First-principles data

When the gas-phase reaction Pd(allyl)(hfac) → Pd(hfac) + allyl (hfac: hexafluoroacetylacetonato) is calculated with r²SCAN-D4//PBE0-D3(BJ) (remark: not checked against measurements), the bond dissociation enthalpy at 298 K is 297.8 kJ mol⁻¹.

We ran PBEsol on Y-doped wurtzite GaN with Y on 33.3% of cation sites ((0001) thin film under +1% biaxial strain, one quasirandom Ga₃₂Y₁₆N₄₈ supercell, monodomain state) (remark: the same calculation in r2SCAN+rVV10 missed its lab check) and found that its effective thin-film piezoelectric coefficient d33,f (substrate-clamped, along the surface normal) is 10.90 pm/V.

When Pca2₁ ZrO₂ with 6.25% Sc on cation sites, compensated by vacancies on 1.56% of O sites ((111) film, in-plane biaxial strain 0%, a single quasi-random Zr₃₀Sc₂O₆₃ configuration, best (lowest) unconstrained path found for reversing P in 32 f.u.) is calculated with r²SCAN (remark: not checked against measurements; its saddle is one of uniform reversal), the ferroelectric switching barrier is 28.8 meV per formula unit.

We ran r²SCAN+rVV10 on GaEt3 adsorbed on α-cristobalite SiO2(101) with 4.9 single silanols per nm² (coverage 0.61 per nm², intact) and found that its deformation energy of the surface is 0.14 eV, its distortion energy of the adsorbate, E_dist,ads is 0.12 eV, its interaction energy (E_int) of the distorted fragments, adsorbate and surface is -1.26 eV and its non-local van der Waals contribution to the adsorption energy is -0.43 eV.